First-principles data

Formula & System & Theory & Remark & Result \\
\hline
amorphous In-Ga oxide (In:Ga = 1:1) & O atom (bonded to 1 In and 2 Ga; 3.96 Å from the defect) at an O vacancy (charge +2; the missing O was bonded to 3 In and 1 Ga; nearest metals In at 2.1 Å, Ga at 2.2 Å, In at 2.3 Å, In at 2.6 Å and Ga at 3.4 Å) & r²SCAN & such values missed their lab check; a learned potential made the glass & nuclear quadrupole coupling constant C_Q of ¹⁷O -2.58 MHz; electric-field-gradient (EFG) asymmetry η 0.56 \\
amorphous In-Ga-Zn oxide (In:Ga:Zn = 10:1:1) & O atom (bonded to 3 In and 1 Ga; 3.46 Å from the defect) at an O vacancy holding two H (charge 0; as two H on metals; the missing O was bonded to 2 Ga and 1 Zn; nearest metals Ga at 1.6 Å, Ga at 2.1 Å, Zn at 2.1 Å, Ga at 3.2 Å and In at 3.5 Å) & HSE06 on r²SCAN geometries & such values missed their lab check; a learned potential made the glass; includes a lasting rearrangement of the glass & nuclear quadrupole coupling constant C_Q of ¹⁷O 3.66 MHz \\